Ni$_2$Mn$_3$O$_8$ (#12) | PBEsol, at 300 K with vibrations | PBEsol volume at 300 K including vibrational effects 9.56 Å³ per atom
CrMnSi2 (P21) | PBEsol, at 300 K with vibrations | PBEsol volume at 300 K including vibrational effects 11.59 Å³ per atom
Mg2Co5B4 (Pbam) | PBEsol, at 300 K with vibrations | PBEsol volume at 300 K including vibrational effects 9.35 Å³ per atom